Within PBEsol on HSE06 geometries, a Mo interstitial defect (Mo_i) in sapphire (alumina) (charge +2, spin 1, about S6 symmetry, nucleus: O with 4 Al at 1.81 to 1.98 Å, 4.47 Å from the atom with the most spin, mean of 6 alike) is found to have a ¹⁷O Fermi contact term of -0.32 MHz, an anisotropic ¹⁷O hyperfine coupling constant b (A∥ = a + 2b) of -0.18 MHz, a ¹⁷O quadrupole coupling constant of 2.08 MHz and a net unpaired spin inside the atomic Voronoi polyhedron of 0.001 electrons.